With r2SCAN+U+rVV10, we obtain for FeMn5MgO12 (#1) an electrons per atom (filled shells, Mn 3d) of 4.8, a band centre from the valence band top (filled shells, Mn 3d) of -4.62 eV, an electrons per atom (filled shells, Fe 3d) of 5.6, a band centre from the valence band top (filled shells, Fe 3d) of -6.37 eV, an electrons per atom (filled shells, O 2p) of 5.0 and a band centre from the valence band top (filled shells, O 2p) of -3.83 eV.
With r2SCAN, we obtain for CuPd4Se8 (R-3m) a reflectance (450 nm) of 52 %, a reflectance (550 nm) of 57 %, a reflectance (633 nm) of 57 % and a reflectance (650 nm) of 57 %.
Calculations on C10H13BrO2 (#4) with r2SCAN+rVV10 yield an electron density of states mass of 13 m_e, an effective density of conduction states at 300 K of 1.2e+21 per cm³, a distance to the next conduction band of 0.00 eV, a hole mass of 14 m_e, a hole density of states mass of 9.8 m_e and an effective density of valence states at 300 K of 7.7e+20 per cm³.
With r2SCAN, we obtain for ZnAg3La3 (#12) a mean Bader charge (La) of 1.29 e, a mean Bader charge (Ag) of -1.14 e and a mean Bader charge (Zn) of -0.44 e.